Simulation summary

At the B3LYP level, tungsten tetrachloride (C2/m) (remark: doubtful) shows a calculated widest gap near the Fermi level of 1.536 eV.
According to MACE-MPA-0 (machine-learned potential), the point defect Sn_In in InZn₂Ca₂ (P4/mbm) (1 in 6) has a substitution energy of -0.32 eV.
According to PET-OMat-S (machine-learned potential), Ni₂TaMg (P4/mmm) (remark: without LO-TO splitting) has a highest zone-center phonon of 267 cm⁻¹.
According to PET-OMat-S (machine-learned potential), the neutral point defect In_Yb in C15b InCu₄Yb (24-atom cell, from the pure elements) has a formation energy of 1.82 eV.